First-principles data

* rhombohedral Bi2ScSr (space group No. 166): r2SCAN+rVV10 bare Drude plasma energy 3.27 eV, lowest of the three principal unscreened plasma energies 2.62 eV, lowest bulk plasmon energy 13.22 eV, solar absorptivity of the opaque material 59 %, visible light transmittance of a 10 nm film 44 %, spectral width of the indefinite-permittivity range 0.00 eV
* Sr2CuAu (space group P21/m): DFT-r2SCAN bare Drude plasma energy 4.15 eV, lowest of the three principal unscreened plasma energies 3.28 eV, lowest bulk plasmon energy 4.95 eV, transparency window width above the plasmon energy 0.00 eV, −Re(ε)/Im(ε) at a wavelength of 633 nm 0.29, solar absorptivity of the opaque material 40 %
* tetragonal Ca4Zn (space group No. 114): DFT-r2SCAN bare Drude plasma energy 3.16 eV, lowest bulk plasmon energy 4.23 eV, transparency window width above the plasmon energy 0.00 eV, −Re(ε)/Im(ε) at a wavelength of 633 nm 1.8, solar absorptivity of the opaque material 25 %, visible light transmittance of a 10 nm film 58 %
* LaNi2GaGe (space group P4/nmm): DFT-r2SCAN bare Drude plasma energy 4.38 eV, lowest of the three principal unscreened plasma energies 3.51 eV, lowest bulk plasmon energy 14.45 eV, −Re(ε)/Im(ε) at a wavelength of 633 nm 0.32, solar absorptivity of the opaque material 41 %, visible light transmittance of a 10 nm film 35 %